DFT results

| Crystal | Symmetry | Case | Theory | Remark | Ea = E_f + Em for diffusion along [001] mediated by Ru antisite-vacancy pairs at 300 °C, effective value [eV] | Ea = E_f + Em for diffusion along [001] mediated by Si antisite-vacancy pairs at 300 °C, effective value [eV] | Q2V,eff (∥ c, 300 °C), E_f,2V + Em,2V [eV] | Effective diffusion activation energy, interstitial Si, c direction, 300 °C, including formation and migration contributions [eV] |
|---|---|---|---|---|---|---|---|---|
| Ru2Si | #62 | Ru-rich by 0.2 at.% | r2SCAN + dilute-defect thermodynamics | this method missed its lab check on diffusion in compounds; a lower path may exist | 5.15 | 5.16 | 5.25 | 4.61 |